## the first transition state in the aqueous cleavage of the Si-O bond of Si(CH3)(OH)2-OSiH3 (a cluster model of a low-k organosilicate) by F⁻, 6 further explicit waters, etchant at 1 mol/L, associative path; at this point: Si-F forms
B3LYP-D4/C-PCM results
Si–O_LG distance (LG: leaving group): 1.705 Å
imaginary frequency (absolute value): 122 cm-1
Si-F distance (forming bond): 2.155 Å
angle between the forming bond and the leaving-group bond: 172 degrees